amorphous InGaZnO4, In atom (bonded to 6 O; 3.98 Å from the defect) at an O vacancy holding two H (charge 0; as two H on metals; the missing O was bonded to 3 In and 1 Zn; nearest metals In at 2.1 Å, In at 2.3 Å, Zn at 2.3 Å, In at 2.4 Å and Zn at 2.9 Å) by r2SCAN (remark: not checked against measurements; a learned potential made the glass; includes a lasting rearrangement of the glass; with the core hole its sign may differ) → initial-state In 1s binding-energy shift (relative to its element's mean in the defect-free film) -0.25 eV, initial-state In 1s binding-energy shift (relative to the same atom without the defect) 0.31 eV
SiO2(101) (α-cristobalite, single SiOH: 4.9 nm⁻²), C atom (bonded to 3 H and O; one of 3 alike) of intact adsorbed Al(OMe)3, at a coverage of 0.61/nm² by r2SCAN on r2SCAN+rVV10 geometries → Bader charge of C (ground state) 0.49 e, Bader charge of C (with the core hole, counting its charge) -0.54 e, adsorbate's gain of Bader electrons with the core hole (which overstates the charge transfer) 0.06, range of the initial-state C 1s shifts over the like atoms (highest less lowest) 0.20 eV